Within r²SCAN0, GaAl3Sb4 (space group Amm2) is found to have a calculated band gap of 1.96 eV.
Cd2P2O7 (space group C2/m) (on the lattice of Co2P2O7) was studied in hybrid DFT (HSE06), where its calculated band gap equals 5.42 eV.